Calculated properties

r2SCAN meta-GGA predicts that orthorhombic PdGe (110) (7.6 Å film) has an average distance from each atom to its closest neighbor of 2.451 Å, a slab thickness d between the centres of the outermost atoms of 6.687 Å and a shortest nearest-neighbor distance of 2.398 Å.

DFT (PBEsol) gives RbC (Pnma) a mean atomic volume of 26 Å³/atom.

r2SCAN+rVV10+SOC predicts that a neutral Ga-on-In antisite in InGaAl2N4 (C2/m) (32-atom cell, from the pure elements) has an energy of formation of -1.0 eV.

evGW@r2SCAN gives BrCl (Cmcm, no. 63) a computed largest eigenvalue gap in the neighborhood of the Fermi level of 4.631 eV and a computed occupied-unoccupied gap of 4.631 eV.

MACE-MPA-0 (machine-learned potential) gives the cesium magnesium tin sulfide Cs2MgSnS4 (I-42m, no. 121) an elastic modulus C44 of 6.90 GPa, a Voigt-Reuss-Hill Poisson ratio ν_VRH of 0.264, a longitudinal sound velocity vl (polycrystalline) of 2.990 km/s, a transverse sound velocity vt of the polycrystalline aggregate of 1.693 km/s and a Debye temperature from elastic wave velocities of 177.1 K.

HSE06 hybrid DFT predicts that the (110) facet of zirconium tungsten oxide ZrWO4 (I41/amd, no. 141) (3.5 Å film) (remark: doubtful: it includes the strain energy of another functional's geometry) has a surface energy of 0.8 J m-2.

DFT (PBEsol) gives Si8C2Sn5Ge (Amm2, no. 38) a mean atomic volume of 21 Å³/atom.

r2SCAN meta-GGA predicts that a neutral C-on-Si antisite (site 5 of 7) in Sn2Si7C (R3m) (40-atom cell, from the pure elements) has an energy of formation of 1.9 eV.

r2SCAN+D3(BJ) predicts that substitutional Cl on the S site (site 5 of 7) in TaW3S7Se (Pm, no. 6) (1 in 28) has a DOS within ~0.4 eV of EF of 0.188 states/eV per atom.

r2SCAN meta-GGA gives substitutional Mg on the Sc site (site 4 of 4) in scandium gallium aluminum nitride Sc4GaAl3N8 (Cm, no. 8) (1 in 8) a substitutional energy of 3.7 eV.

r2SCAN meta-GGA gives BaRhSbO6 (P312, no. 149) a lattice parameter along the a axis of 5.270 Å and a unit-cell edge length c of 5.771 Å.

HSE06 hybrid DFT predicts that substitutional Sn on the In site in PdAu5In2 intermetallic (Pbam, no. 55) (1 in 8) has a DOS within ~0.4 eV of EF of 0.285 states/eV per atom.

DFT (PBEsol) predicts that Sr2Au6AgZn intermetallic (C2/m, no. 12) has a DOS within ~0.4 eV of EF of 0.360 states/eV per atom.

HSE06 hybrid DFT gives the titanium rhodium silicide TiRh2Si (I4/mmm, no. 139) a DOS within ~0.2 eV of EF of 0.102 states/eV per atom.

HISS gives a neutral Ta vacancy in a sheet of TaOI2 (32-atom cell) (remark: doubtful) a computed largest eigenvalue gap in the neighborhood of the Fermi level of 0.626 eV and a computed occupied-unoccupied gap of 0.626 eV.

DFT (PBEsol) predicts that Cd substituting for Mn in Heusler Co2MnGa (Fm-3m) (1 in 8) (remark: doubtful) has a total spin magnetic moment of the cell of 28.19 μ_B.

DFT (PBEsol) predicts that the (110) facet of MgSnBi2 intermetallic (I-42d, no. 122) (9.5 Å film) has an ionization potential of 4.4 eV.

HSE06 hybrid DFT gives a sheet of Sn2TeSe6 an electron affinity χ of 4.9 eV.

DFT (PBEsol) predicts that RbPS3 (110) (Immm, no. 71) (5.4 Å film) has a surface energy of 0.1 J m-2.

DFT (PBEsol) predicts that a neutral Se-on-Te antisite (next to 1 Ga and 5 In) in In2GaTe2Se (I4mm) (30-atom cell, from the pure elements) has an energy of formation of -0.4 eV.

HSE06 hybrid DFT gives Bi substituting for V in VPd3 (Pm-3m) (1 in 8) (remark: not the ground state; doubtful: it includes the strain energy of another functional's geometry) a substitutional energy of -1.3 eV.

r2SCAN meta-GGA gives Fe substituting for In (site 1 of 2) in InBP2 (P3m1) (1 in 8) a DOS within ~0.4 eV of EF of 0.177 states/eV per atom.

r2SCAN meta-GGA gives Ru2CuAl3 (Pmma) a lattice parameter along the a axis of 4.158 Å, a b of 3.010 Å, a unit-cell edge length c of 12.64 Å, a calculated density of 7.275 g/cm³, an average distance from each atom to its closest neighbor of 2.533 Å and a shortest nearest-neighbor distance of 2.502 Å.

r2SCAN meta-GGA gives a neutral missing Au atom (site 3 of 4) in Au9AgIn2 intermetallic (P4/mmm, no. 123) (24-atom cell) a DOS within ~0.4 eV of EF of 0.297 states/eV per atom.

DFT (PBEsol) predicts that ordered Ta1.5Nb0.5Mn (110) (P4/mmm, no. 123) (8.7 Å film) has a surface energy of 2.8 J m-2.

MACE-MPA-0 (machine-learned potential) predicts that substitutional As on the N site in Ca4N2ClI (R-3m, no. 166) (1 in 8) has a substitutional energy of 0.6 eV.

HSE06 hybrid DFT gives a neutral missing Ir atom in YIrZn intermetallic (Cmcm, no. 63) (36-atom cell, from the pure elements) (remark: doubtful: it includes the strain energy of another functional's geometry) an energy of formation of 1.8 eV.

DFT (PBEsol) gives ordered Mg0.4Cd0.6S (11-20) (R-3m, no. 166) (7.5 Å film) an ionization potential of 5.2 eV.

DFT (PBEsol) predicts that neutral Nb on the Al site (site 3 of 5) in Nb2MoAl9 intermetallic (C2/m, no. 12) (36-atom cell, from the pure elements) has an energy of formation of 1.8 eV.

r2SCAN meta-GGA predicts that TaCo intermetallic (P63/mmc, no. 194) has a DOS within ~0.4 eV of EF of 1.107 states/eV per atom.

WC predicts that a sheet of HfZrS3Se (C2/m) (5 layers) has an ionization potential of 6.0 eV.

DD-RSH-CAM predicts that a neutral missing O atom (4-fold site) in cesium iron molybdenum oxide CsFeMo2O8 (P-3, no. 147) (36-atom cell) (remark: not the ground state; doubtful) has a computed largest eigenvalue gap in the neighborhood of the Fermi level of 3.461 eV and a total spin magnetic moment of the cell of 15 μ_B.